DFT results

Within HSE06-D3(BJ)//r2SCAN+rVV10, the reaction C2H3O2* + H2 → AcOH + H* at a full inhibitor layer of acetic acid (bound by AcOH + OH* → C2H3O2* + H2O; 3.4 per nm²) on W native oxide, modeled as a-WO3 with 4.1 OH/nm² (1.46 nm² cell) (remark: r2SCAN+rVV10 missed its lab check on layers' densities and losses; one patch of a glass that a learned potential made; other bonds change too; the reference surface relaxed to a lower form) is found to have a ΔE_rxn (separated reactants → separated products) of 0.57 eV. Within transition-state theory on optB88-vdW//r2SCAN+rVV10, bis(ethylcyclopentadienyl)ruthenium adsorbed on a full inhibitor layer of (dimethylamino)trimethylsilane (bound by SiMe3(NMe2) + H* → SiC3H9* + C2H7N; 2.5 per nm²), less one molecule per cell, on amorphous Si2N2O with 1.7 NH2, 3.4 OH and 3.4 NH per nm² (1.18 nm² cell) (remark: not checked against measurements; one patch of a glass that a learned potential made; the slab has a lower form; with estimated vibrations) is found to have an Arrhenius parameter Ea of molecular desorption at 250 °C of 0.87 eV, a 150 °C rate constant for desorption as the intact molecule, as log10(k/s⁻¹) of 7.9, a 250 °C rate constant for desorption as the intact molecule, as log10(k/s⁻¹) of 9.9 and a 350 °C rate constant for desorption as the intact molecule, as log10(k/s⁻¹) of 11.2.